Computed values

Migration of the zirconium interstitial in 4H-carborundum (path: the lowest for long-range travel within one plane, charge 0) was studied in DFT (PBEsol) (remark: a change of spin could lower the barrier; the supercell may bias an open shell's anisotropy; not checked against measurements), where its lowest eigenvalue of the saddle-point elastic dipole tensor relative to the orientation-averaged ground state (positive for lattice expansion) equals -7.7 eV, its intermediate principal value of the saddle-point elastic dipole tensor relative to the orientation-averaged ground state (positive = expansive) equals -0.7 eV and its largest principal value of the saddle-point elastic dipole tensor relative to the orientationally averaged ground-state dipole tensor (positive for lattice expansion) equals 6.1 eV.
Within r2SCAN meta-GGA, migration of the magnesium interstitial in theta-aluminum(III) oxide (C2/m) (path: the lowest for long-range travel along one line, charge +2) (remark: a rival form or path lies close; not checked against measurements) is found to have a lowest eigenvalue of the saddle-point elastic dipole tensor relative to the orientation-averaged ground state (positive for lattice expansion) of -2.3 eV, an intermediate principal value of the saddle-point elastic dipole tensor relative to the orientation-averaged ground state (positive = expansive) of 2.1 eV and a largest principal value of the saddle-point elastic dipole tensor relative to the orientationally averaged ground-state dipole tensor (positive for lattice expansion) of 5.4 eV.
Within DFT (PBEsol), migration of the zirconium interstitial in hafnium(IV) oxide (Pca2₁) (path: the lowest for long-range travel along one line, charge +4) (remark: depends on the cell's size; a rival form or path lies close; not checked against measurements) is found to have a lowest eigenvalue of the saddle-point elastic dipole tensor relative to the orientation-averaged ground state (positive for lattice expansion) of -11.2 eV, an intermediate principal value of the saddle-point elastic dipole tensor relative to the orientation-averaged ground state (positive = expansive) of -3.6 eV and a largest principal value of the saddle-point elastic dipole tensor relative to the orientationally averaged ground-state dipole tensor (positive for lattice expansion) of 11.1 eV.